r2SCAN meta-GGA gives the (10-12) surface of TaMo5Te8 [P31] a surface energy γ of 0.40 J/m^2.
r2SCAN meta-GGA predicts that cubic pyrochlore Ge2O7Sc2 (111) has a surface energy γ of 1.60 J/m^2.
r2SCAN meta-GGA gives trigonal Ca9O12Y2 (0001) [P-3m1] a surface energy γ of 1.51 J/m^2.
r2SCAN meta-GGA gives Ni16Si7V6 G-phase (111) a surface energy γ of 2.26 J/m^2.
r2SCAN meta-GGA predicts that orthorhombic Ca3O7Sn2 (010) [Amm2] has a surface energy γ of 1.42 J/m^2.
r2SCAN meta-GGA gives hexagonal N3Sc2Ta (10-10) [P63/mmc] a surface energy γ of 2.17 J/m^2.
r2SCAN meta-GGA predicts that the (111) surface of V2O5 [P42/mbc] has a surface energy γ of 0.29 J/m^2.
r2SCAN meta-GGA gives orthorhombic NbO4Tc (111) [Pbcn] a surface energy γ of 1.39 J/m^2.
DFT (PBEsol) gives rhombohedral C8Ga4Sn3Ti12 (0001) [R3m] a surface energy γ of 0.66 J/m^2.
r2SCAN meta-GGA predicts that monoclinic La2O12Te3 (11-1) [C2/c] has a surface energy γ of 0.61 J/m^2.
r2SCAN+rVV10 gives the (211) surface of Ba2PdH4 [Pnma] a surface energy γ of 0.65 J/m^2.
r2SCAN meta-GGA gives orthorhombic Ca4Li2SiTe3 (110) [Pmmn] a surface energy γ of 0.53 J/m^2.
r2SCAN meta-GGA gives the (112) surface of Mg2Cd14TeS15 [P4/mmm] a surface energy γ of 0.63 J/m^2.
r2SCAN meta-GGA predicts that cubic Co8Fe3Ge4Ti (221) [Pm-3m] has a surface energy γ of 2.39 J/m^2.
r2SCAN meta-GGA gives orthorhombic O7SbSm3 (110) [Cmcm] a surface energy γ of 1.31 J/m^2.
r2SCAN+U predicts that trigonal Ca2Fe10O17 (0001) [P321] (remark: may be polar) has a surface energy γ of 1.12 J/m^2.
r2SCAN meta-GGA predicts that hexagonal CoO6Sr2Ta (10-11) [P-62c] (ISPIN = 1) has a surface energy γ of 1.54 J/m^2.
DFT (PBEsol) predicts that rhombohedral C2Mo2O2W (11-20) [R-3m] has a surface energy γ of 3.19 J/m^2.
r2SCAN+rVV10 gives the (111) surface of Mg8MoCd7Sn16As32 [P-4] a surface energy γ of 0.72 J/m^2.
r2SCAN+rVV10 gives the (101) surface of Tl2HfO3 [P21] a surface energy γ of 0.43 J/m^2.
r2SCAN meta-GGA predicts that trigonal BiGaO6Te (2-1-12) [P312] has a surface energy γ of 0.99 J/m^2.
r2SCAN meta-GGA predicts that tetragonal Co2Pd (001) [I4/mmm] has a surface energy γ of 1.93 J/m^2.
r2SCAN+rVV10 predicts that the (110) surface of HgZnBeTe3 [Pmn21] has a surface energy γ of 0.40 J/m^2.
r2SCAN meta-GGA predicts that rhombohedral N4O3Sc7 (02-21) [R3] has a surface energy γ of 1.79 J/m^2.